{"formula": "OH-terminated amorphous SiO2 (4.1 OH nm⁻²)", "case": "MoO2Br2 adsorbed on a full inhibitor layer of bis(dimethylamino)dimethylsilane (bound by SiMe2(NMe2)2 + H* → SiC4H12N* + C2H7N; 2.1 per nm²), surface cell area 1.45 nm²", "xc": "transition-state theory on rev-vdW-DF2//r²SCAN+rVV10", "remark": "not checked against measurements; one patch of a glass that a learned potential made; the slab has a lower form; with estimated vibrations", "Arrhenius activation energy of molecular desorption (400 °C) [eV]": 0.69, "log10 of the rate constant of molecular desorption in s⁻¹ (250 °C)": 11.5, "log10 of the rate constant of molecular desorption in s⁻¹ (400 °C)": 13.0}
{"formula": "non-crystalline Si3N4 with 4.3 surface NH2 and 4.3 surface NH per square nanometer", "case": "HfCl4 adsorbed on a full inhibitor layer of trichloro(propyl)silane (bound by Si(nPr)Cl3 + H* → SiC3H7Cl2* + HCl; 2.6 per nm²), surface cell area 1.16 nm²", "xc": "transition-state theory on r²SCAN+rVV10", "remark": "not checked against measurements; one patch of a glass that a learned potential made; the slab has a lower form; with estimated vibrations", "Arrhenius activation energy of molecular desorption (250 °C) [eV]": 0.66, "log10 of the prefactor of molecular desorption in s⁻¹ (250 °C)": 18.8, "log10 of the rate constant of molecular desorption in s⁻¹ (150 °C)": 11.0, "log10 of the rate constant of molecular desorption in s⁻¹ (250 °C)": 12.5}
{"formula": "clean W(110)", "case": "Mo(CO)6 adsorbed on a full inhibitor layer of trichloro(propyl)silane (bound by Si(nPr)Cl3 → SiC3H7* + 3 Cl*; 1.3 per nm²), less one molecule per cell,, surface cell area 1.48 nm²", "xc": "transition-state theory on r²SCAN+rVV10", "remark": "not checked against measurements; the adsorbed molecule has taken so much charge that it has all but reacted; with estimated vibrations", "Arrhenius activation energy of molecular desorption (250 °C) [eV]": 5.54, "log10 of the prefactor of molecular desorption in s⁻¹ (250 °C)": 19.5, "log10 of the rate constant of molecular desorption in s⁻¹ (150 °C)": -46.5, "log10 of the rate constant of molecular desorption in s⁻¹ (250 °C)": -33.9, "log10 of the rate constant of molecular desorption in s⁻¹ (350 °C)": -25.3}
{"formula": "OH-terminated amorphous Al2O3 (7.2 OH nm⁻²)", "case": "trichloro(propyl)silane adsorbed, surface cell area 1.11 nm²", "xc": "transition-state theory on r²SCAN+rVV10", "remark": "not checked against measurements; includes a surface proton's move; one patch of a glass that a learned potential made; the slab has a lower form", "Arrhenius activation energy of molecular desorption (250 °C) [eV]": 0.79, "log10 of the prefactor of molecular desorption in s⁻¹ (250 °C)": 18.6, "log10 of the rate constant of molecular desorption in s⁻¹ (150 °C)": 9.2, "log10 of the rate constant of molecular desorption in s⁻¹ (250 °C)": 11.0, "log10 of the rate constant of molecular desorption in s⁻¹ (350 °C)": 12.2, "log10 of the rate constant of molecular desorption in s⁻¹ (450 °C)": 13.0}